First-principles data

## a shorted capacitor of polar (Pca21) Hf0.5Zr0.5O2 (001) between W(110) electrodes, 8 cation planes thick, ordered alloy, bcc W strained to fit the film, abrupt single-domain model, polarization counted from cubic fluorite, with Al in place of all the outermost cations and 1/2 O removed for each outermost cation at its top interface, at the top electrode
LDA on r²SCAN+rVV10 geometries results
remark: the same calculation in r2SCAN+rVV10 missed its lab check; includes any change in the interface's bonding
change in electron Schottky barrier height on polarization reversal (P away from minus toward the electrode): 0.85 eV

## amorphous LaAlO3, reaction La-O + NH3 → La-NH2 + H-O of one molecule with one La-O bond, mean over 3 typical bonds
PBE0-D3(BJ) on r²SCAN+rVV10 geometries results
remark: barely checked against measurements; a learned potential made the glass; probably about 0.2 eV too low, to judge by coupled cluster on molecules; the search is unsure in glasses with a metal; at some sites the attacked bond doesn't fully break; at some sites a higher saddle may lie on the way
ETS (vs. free gas + empty glass): 1.82 eV

## β-Si3N4(0001) surface with 6.0 NH2 and 6.0 NH groups per nm², surface N atom (bonded to 2 H and Si, and to Al of the adsorbate; level with the adsorbate-free surface's top heavy atom; one of 2 alike) beside the adsorbed product of the step N-AlMe(OiPr)* + NH3 → N-Al(NH2)(OiPr)* + CH4 (earlier: AlMe2(OiPr) monomer binds at N-H and loses Me as CH4), coverage 0.67 per nm²
r²SCAN+rVV10 results
remark: the product may have lower forms
shortest N–H bond: 1.01 Å
maximum bond distance r_max(N–H): 1.02 Å
d(N–Si): 1.77 Å
nitrogen–aluminum bond distance to the adsorbate: 2.23 Å

## single copper adatom on Co(0001) whose surface layer is a quarter Ge
transition-state theory on RPBE results
remark: not checked against measurements; the added element's arrangement is assumed
single-path hopping rate in the most favourable direction at 25 °C: 2.3e+07 s⁻¹
single-path hopping rate in the most favourable direction at 100 °C: 2.1e+08 s⁻¹
single-path hopping rate in the most favourable direction at 250 °C: 2.7e+09 s⁻¹
single-path hopping rate in the most favourable direction at 400 °C: 1.1e+10 s⁻¹

## Ir (Fm-3m), Ca substituting for Ir at the unstable stacking fault for 1/6[11-2] slip on (111)
PBEsol on r²SCAN geometries results
remark: not checked against measurements
segregation energy at the site closest to the fault plane (negative = bound): -0.387 eV

## HCOOH* on Mo(110)
r²SCAN+rVV10//rev-vdW-DF2 results
remark: the same calculation in rev-vdW-DF2 missed its lab check
ΔE_ads (negative for stable adsorption): -1.93 eV
formation energy (gas-phase references: H2O, CH4, H2): 0.32 eV

## gaseous C2H, name: ethynyl radical
binary-encounter-Bethe (BEB) theory on Hartree-Fock orbitals with an ωB97M-V threshold results
peak electron-impact total ionization cross section (TICS): 3.92 Å²

## a-Al2O3 on a-InGaZnO4, Ga atom (bonded to 4 O at 1.81 to 1.92 Å; 3.4 Å into the amorphous InGaZnO4 from the interface) in a stack
HSE06 hybrid DFT results
remark: one small model of the interface
ground-state intrinsic atomic orbital (IAO) charge on the gallium atom: 1.06 e